DFT results

the reaction Ir(EtCp)(cod)* → Ir(cyclo[C(CHCH3)CHCHCHCH])(cod)* + H* on Ir(211) precovered with 7.7 CO per nm², 1.82 nm² cell, cod: 1,5-cyclooctadiene / r2SCAN+rVV10//rev-vdW-DF2 (remark: the same calculation in rev-vdW-DF2 missed its lab check on clean surfaces' barriers; any barrier to entering the layer is left out) / energy of the transition state relative to the gas-phase reactant -1.78 eV